Simulation summary

r2SCAN+rVV10 gives AlBiCl6 [#14] a mdh* of 22 m_0, an effective valence band density of states (300 K) of 2.5e+21 per cm³ and an energy offset between the first and second valence bands of 0.00 eV.
r2SCAN+rVV10 gives GaBiTe [#8] a mdh* of 1.3 m_0, an effective valence band density of states (300 K) of 3.6e+19 per cm³ and an energy offset between the first and second valence bands of 0.04 eV.
r2SCAN+rVV10 gives VTe3 [#14] a mdh* of 7.1 m_0, an effective valence band density of states (300 K) of 4.7e+20 per cm³ and a ΔE to next VB (same spin) of 0.00 eV.
r2SCAN+rVV10 gives NaGeCl3 [P21/c] a mdh* of 3.3 m_0, an effective valence band density of states (300 K) of 1.5e+20 per cm³ and an energy offset between the first and second valence bands of 0.00 eV.
r2SCAN+rVV10 predicts that GaTeCl [#58] has a mdh* of 0.72 m_0, an effective valence band density of states (300 K) of 1.5e+19 per cm³ and an energy offset between the first and second valence bands of 0.00 eV.
r2SCAN+rVV10 gives AgSO3F [#12] a mdh* of 7.2 m_0, an effective valence band density of states (300 K) of 4.8e+20 per cm³ and an energy offset between the first and second valence bands of 0.00 eV.
r2SCAN+U+rVV10 predicts that C4H14N2O10Te2V2 [#14] has a mdh* of 4.7 m_0, an effective valence band density of states (300 K) of 2.6e+20 per cm³ and an energy offset between the first and second valence bands of 0.02 eV.
r2SCAN+rVV10 gives BiPb2LiO4 [#59] a mdh* of 4.1 m_0, an effective valence band density of states (300 K) of 2.1e+20 per cm³ and an energy offset between the first and second valence bands of 0.00 eV.
r2SCAN+rVV10 gives BiO4N [#39] a mdh* of 14 m_0, an effective valence band density of states (300 K) of 1.3e+21 per cm³ and an energy offset between the first and second valence bands of 0.00 eV.
r2SCAN+rVV10 gives Er(IO3)3·2H2O [P-1] a mdh* of 7.9 m_0, an effective valence band density of states (300 K) of 5.6e+20 per cm³ and an energy offset between the first and second valence bands of 0.00 eV.
r2SCAN+rVV10 predicts that GeAsS [Pnna] has a mdh* of 1.8 m_0, an effective valence band density of states (300 K) of 6.1e+19 per cm³ and an energy offset between the first and second valence bands of 0.00 eV.
r2SCAN+rVV10 predicts that CrPSeS3 [C2/m] has a mdh* of 2.7 m_0, an effective valence band density of states (300 K) of 1.1e+20 per cm³ and a ΔE to next VB (same spin) of 0.10 eV.